Simulation summary

Compound  Symmetry  System  Theory  Remark  Result
reaction MoH2(cyclo[CCHCHCHCH])(Cp)* → MoH2(Cp)* + cyclo[CCHCHCHCH]* on Si-terminated hexagonal MoSi2(10-11)  -  -  r2SCAN+rVV10//rev-vdW-DF2  the same calculation in rev-vdW-DF2 missed its lab check  activation barrier from the adsorbed reactant 0.29 eV
AlAs (F-43m) with Te on 3.12% of the As sites (6.8×10²⁰ cm⁻³)  -  periodic array of neutral dopants, at the undoped r2SCAN lattice, no spin-orbit coupling  LAK on r2SCAN geometries  not checked against measurements  Fermi level above the conduction band edge (undoped host with as many electrons in rigid bands) 0.301 eV; density of states at the Fermi level (undoped host with as many electrons in rigid bands) 3.9e+21 per eV per cm³
Nb1 P1  I4_1md  isolated 0.67 nm thick (100) slab, thickness: 4 atomic layers, adsorbate: O (ordered, top side only), coverage: 2.6 atoms/nm²  RPBE on rescaled r2SCAN geometries  not checked against measurements  adsorption energy per O atom (against ½ O2, negative if bound, without zero-point energy) -4.73 eV
polar o-HfO2 co-doped on the cation sublattice with Al (6.25%) and W (3.12%)  -  unstressed, disorder represented by a single Hf29Al2WO64 quasirandom cell  PBEsol  not checked against measurements  mean optical permittivity 5.15
insertion reaction GeCl4 + SiHCl → GeCl3SiHCl2 in the gas phase  -  -  PBE0-D3(BJ)//ωB97X-D3(BJ)  the same calculation in ωB97M-V missed its lab check on activation energies  activation enthalpy at 298 K (from separated reactants, singlet path) -15.2 kJ/mol
the third transition state in the aqueous cleavage of the Si-N bond of SiF3-N(CH3)2 (a cluster model of SiCN) by F⁻  -  3 further explicit waters, etchant at 1 mol/L, associative path; at this point: 3 H transfers  ωB97M-V/SMD//B3LYP-D4  -  Si-N Wiberg bond order (bond to the leaving group) 0.54; intrinsic atomic orbital charge on the central Si 1.94 e; intrinsic atomic orbital charge on the leaving N -0.61 e
single Re atom adsorbed on monolayer WS2  -  unreacted on the surface  HSE06+D3(BJ)//r2SCAN+rVV10  the same calculation in r2SCAN+rVV10 missed its lab check; the intact adatom is only metastable  binding energy against the free atom (positive if bound) 1.08 eV
wurtzite GaN  P63mc  Fe on Ga's site next to interstitial F, net spin 4 μB at charge 0 and 5 μB at charge -1  HSE06 + one-dimensional multiphonon theory  the same atoms are lower as another defect; other routes probably dominate; such values missed their lab check badly, and real capture can be far faster  direct multiphonon capture cross-section at 300 K (electron capture at charge 0) 1.4e-21 cm²; direct multiphonon capture cross-section at 150 K (electron capture at charge 0) 4.6e-22 cm²; direct multiphonon capture cross-section at 450 K (electron capture at charge 0) 7.1e-21 cm²; direct multiphonon capture coefficient at 300 K (electron capture at charge 0) 3.6e-14 cm³/s; activation energy of the capture cross-section near 300 K (electron capture at charge 0) 0.08 eV